silver copper aluminum sulfide AgCuAl₂S₄ (I4̄2m, no. 121), +0.5% (001) biaxial strain
functional: MS1
effective mass of electrons: 0.25 m0

lead aluminum sulfide PbAl₂S₄ (I422, no. 97)
functional: vdW-DF2
B0: 36 GPa

Gd3O2F4 (I4/mmm)
functional: r²SCAN
electronic density of states near the Fermi level (within about 0.2 eV): 0.405 states/eV per atom
degree of spin polarisation around EF: -66.12 %
Hill shear modulus: 70.52 GPa
VRH Young's modulus: 180.5 GPa
elastic stiffness coefficient c11: 211.2 GPa
elastic stiffness coefficient c12: 66.71 GPa

sodium thallium niobium oxide Na₂TlNbO₄ (I4̄2m, no. 121), +2% biaxial strain parallel to (110), zero out-of-plane strain
functional: PBEsol
effective mass of electrons: 0.66 m0

CsSrCO₃F (P6̄m2, no. 187), -3% (112̄0) biaxial strain
functional: HSE06
calculated band-gap energy: 6.12 eV

antifluorite Mg₂Ge (Fm3̄m, no. 225), +2% (111) biaxial strain
functional: r²SCAN
strain-induced change in total energy: 6.659 meV atom⁻¹
⟨σ∥⟩ (tension positive): 2.488 GPa

C₂F₆Hg₂O₆S₂ (P1̄, no. 2), 1.5 GPa
functional: DD-RSH-CAM
calculated smallest direct gap: 6.732 eV

ScMnGe (P4/nmm)
functional: PBEsol+DMFT
maximum PM-phase persistent d-shell moment: 2.295 μB
instantaneous d-shell moment (maximum over sites): 2.833 μB

Mg₈SSe₇ (P3m1, no. 156), -4.5% (0001) biaxial strain
functional: SCAN+rVV10
calculated band-gap energy: 3.18 eV

C7H5Bi (Pc)
functional: HSE06+D3
calculated smallest direct gap: 2.092 eV
Hill shear modulus: 4.55 GPa
VRH Young's modulus: 11.94 GPa
Hill-averaged Poisson ratio: 0.312

Sn3SeTe2 (C2/c)
functional: PBEsol
cell volume per atom: 29.5 Å^3/atom

Ir2GaB (Cmcm)
functional: PET-OMat-S (machine-learned potential)
remark: without LO-TO splitting
top zone-centre optical mode: 628 cm^-1

CuInSn intermetallic (P4/nmm, no. 129)
functional: PBEsol
electronic density of states near the Fermi level (within about 0.4 eV): 0.348 states/eV per atom
E − E(P42/mmc ordering): 4.531 meV atom⁻¹

vanadium aluminum nitride V₇AlN₂ (Fm3̄m, no. 225)
functional: r²SCAN
B0: 232 GPa

strontium aluminum niobium oxide Sr₂AlNbO₆ (P4/mmm, no. 123), uniaxial strain ε = -2% along [001]
functional: HSE12
calculated band-gap energy: 2.24 eV

NaLiTlPO₄ (I4̄, no. 82)
functional: HSE06
effective mass of electrons: 0.68 m0